Calculated properties

Q: What does r²SCAN shifted to the HSE06 gap give for Cs2GeP4O13 [No. 2]?
A: The E_onset (direct absorption, α = 1/μm) is 6.84 eV, the computed absorption onset energy minus bandgap is 0.31 eV, the E_onset (direct absorption, α = 10/μm) is 7.55 eV, the α_direct at λ = 589 nm is 0.00 per μm and the η_max of an ideal 0.5 μm thick solar cell (direct transitions only) is 0.0 %.

Q: What does r²SCAN shifted to the HSE06 gap give for CdCN2 [R-3m]?
A: The E_onset (direct absorption, α = 1/μm) is 4.77 eV, the computed absorption onset energy minus bandgap is 1.14 eV, the E_onset (direct absorption, α = 10/μm) is 5.32 eV, the α_direct at λ = 589 nm is 0.00 per μm and the η_max of an ideal 0.5 μm thick solar cell (direct transitions only) is 0.0 %.